Simulation summary

Task: estimate the r2SCAN with a full core hole result for an O atom (of a hydroxyl; neighbours In at 2.13 Å (which has 6 O), In at 2.13 Å (5 O); H at 0.972 Å; 0.97 Å from the defect) at interstitial H (charge +1; as a hydroxyl; nearest metals In at 2.6 Å, In at 2.7 Å, Zn at 2.8 Å, Zn at 3.0 Å and In at 3.1 Å) in low-density amorphous InGaZnO4 (5.53 g/cm³) (remark: such values missed their lab check; a learned potential made the glass).
Answer: shift of the onset of the O K-edge absorption (relative to the same atom without the defect) 2.27 eV and shift of the centroid of the O K-edge absorption (relative to the same atom without the defect) 0.94 eV